Simulation summary

[DFT-PBEsol] an uncharged 180° domain wall in an NbOI2-type monolayer of NbOCl2, started between two pairs of chains, two walls per 2 cells (remark: not checked against measurements; the wall may be at a saddle, and functionals differ widely): wall energy (negative if stripes are preferred) = 0.33 meV/Å, peak polar displacement between the walls as a share of the uniform layer's = 0.99
[DFT-PBEsol] uncharged 180° domain wall in an NbOI2-type monolayer of NbOI2, at +2% strain along the metal-oxygen chain axis with the other axis held, started between two pairs of chains, two walls per 4 cells (remark: not checked against measurements; the wall may be at a saddle, and functionals differ widely): wall energy (negative if stripes are preferred) = 0.09 meV/Å, wall width (from the steepest gradient between rows) = 4.4 Å, peak polar displacement between the walls as a share of the uniform layer's = 1
[r2SCAN+rVV10] an uncharged 180° domain wall in an SnS-type monolayer of SnS, started on a row with an upper metal, two walls per 6 cells (remark: not checked against measurements; the wall may be at a saddle, and functionals differ widely): wall energy (negative if stripes are preferred) = 58.20 meV/Å, peak polar displacement between the walls as a share of the uniform layer's = 0.98
[DFT-PBEsol] uncharged 180° domain wall in an SnS-type monolayer of SnTe, at +4% strain along the armchair axis with the other axis held, started on a row with an upper metal, two walls per 10 cells (remark: not checked against measurements; the walls overlap; the wall may be at a saddle, and functionals differ widely): wall energy (negative if stripes are preferred) = 9.51 meV/Å, peak polar displacement between the walls as a share of the uniform layer's = 0.23
[DFT (LDA)] an uncharged 180° domain wall in an SnS-type monolayer of GeS, started between two rows, two walls per 10 cells (remark: not checked against measurements; the wall may be at a saddle, and functionals differ widely): wall energy (negative if stripes are preferred) = 57.01 meV/Å, wall width (from the steepest gradient between rows) = 6.3 Å, peak polar displacement between the walls as a share of the uniform layer's = 0.98
[DFT-PBEsol] uncharged 180° domain wall in an NbOI2-type monolayer of NbOBr2, started within a pair of chains, two walls per 2 cells (remark: not checked against measurements; the wall may be at a saddle, and functionals differ widely): wall energy (negative if stripes are preferred) = 0.72 meV/Å, peak polar displacement between the walls as a share of the uniform layer's = 0.95
[r2SCAN+rVV10] uncharged 180° domain wall in an SnS-type monolayer of SnSe, started on a row with an upper metal, two walls per 10 cells (remark: not checked against measurements; the wall may be at a saddle, and functionals differ widely): wall energy (negative if stripes are preferred) = 46.54 meV/Å, wall width (from the steepest gradient between rows) = 8.0 Å, peak polar displacement between the walls as a share of the uniform layer's = 0.98
[DFT (LDA)] uncharged 180° domain wall in an SnS-type monolayer of GeSe, started between two rows, two walls per 10 cells (remark: not checked against measurements; the walls overlap; the wall may be at a saddle, and functionals differ widely): wall energy (negative if stripes are preferred) = 29.51 meV/Å, peak polar displacement between the walls as a share of the uniform layer's = 0.79